DFT results

When Cr3GaC2 (P63/mmc) (+1% uniaxial strain along [11-20]) is calculated with DFT-r2SCAN, the density of states N(E) averaged over approximately EF ± 0.4 eV is 0.605 states/eV per atom, the spin polarization near the Fermi level is 45.19 % and the largest atomic spin magnetic moment is 1.952 μB. We ran DFT-PBEsol on TaWIrCo5 (Amm2, No. 38) and found that its density of states N(E) averaged over approximately EF ± 0.2 eV is 0.869 states/eV per atom, its Hill shear modulus is 152.7 GPa, its VRH Young's modulus is 392.6 GPa, its Poisson's ratio (Hill) is 0.286, its polycrystalline longitudinal elastic wave velocity vl is 5.865 km s⁻¹ and its transverse acoustic velocity vT in polycrystalline form is 3.212 km s⁻¹.